Calculated properties

Compound	Space group	System	Method	Remark	ω_max(Γ) [cm⁻¹]
CaSn2O5	Cmcm	-	DFT (PBEsol)	without LO-TO splitting	710
orthorhombic Mg2Pd2Al	Immm, no. 71	-	PET-OMat-S (machine-learned potential)	without LO-TO splitting	356
tetragonal Cd3IrAu2	P4/mmm, no. 123	-	hybrid DFT (HSE06)	without LO-TO splitting	170
trigonal ZrSn2S3Se3	P3m1, no. 156	-	r2SCAN+D3(BJ)	without LO-TO splitting	333
orthorhombic Mg2PbSnTe4	Pmm2, no. 25	-	MACE-MPA-0 (machine-learned potential)	without LO-TO splitting	184
orthorhombic silicon(II) sulfide	Cmc21, no. 36	(010) plane strained biaxially by +2%	r2SCAN+D3(BJ)	without LO-TO splitting	582
cubic La3SnO	Pm-3m, no. 221	(001) plane strained biaxially by +1.6%	DFT (PBEsol)	without LO-TO splitting	367
NaLi3Sr2S4	Cm	-	DFT (PBEsol)	without LO-TO splitting	382
Hf3ZrN2	Amm2	on the lattice of ZrTi3N2	SevenNet-0 (machine-learned potential)	without LO-TO splitting	700
CaSn2	P-3m1	+3% uniaxial strain along [11-20]	DFT (PBEsol)	without LO-TO splitting	161
Cu2HgSiSeTe3	Cm	-1.2% uniaxial strain along [100]	DFT (r2SCAN)	without LO-TO splitting	372
trigonal TaPt2SSe5	P3m1, no. 156	P = 3 GPa	rVV10	without LO-TO splitting	308